Simulation summary

[r²SCAN] chalcopyrite GaAgSe2: lattice thermal conductivity along a at 300 K by the Boltzmann equation in r2SCAN = 0.84 W/(m K), lattice thermal conductivity along b at 300 K by the Boltzmann equation in r2SCAN = 0.84 W/(m K), lattice thermal conductivity along c at 300 K by the Boltzmann equation in r2SCAN = 0.73 W/(m K), free path beyond which half of the heat is carried at 300 K by the Boltzmann equation in r2SCAN = 7.5 nm, mean lattice thermal conductivity with one isotope of each element at 300 K by the Boltzmann equation in r2SCAN = 0.81 W/(m K), share of the heat-carrying phonons' scattering that is by four-phonon collisions at 300 K by the Boltzmann equation in r2SCAN = 34.2 %; vs experimental value: thermal conductivity = 1.1 W/(m K) (single crystal, in the basal plane), thermal conductivity = 1 W/(m K) (single crystal, along c)
[r²SCAN] pyrite-type PbO2 [Pa-3] (remark: without scattering by electrons): lattice thermal conductivity along a at 300 K by the Boltzmann equation in r2SCAN = 4.78 W/(m K), lattice thermal conductivity along b at 300 K by the Boltzmann equation in r2SCAN = 4.78 W/(m K), lattice thermal conductivity along c at 300 K by the Boltzmann equation in r2SCAN = 4.78 W/(m K), mean lattice thermal conductivity with one isotope of each element at 300 K by the Boltzmann equation in r2SCAN = 4.79 W/(m K), lattice thermal conductivity in its best direction at 300 K by the Boltzmann equation in r2SCAN = 4.78 W/(m K)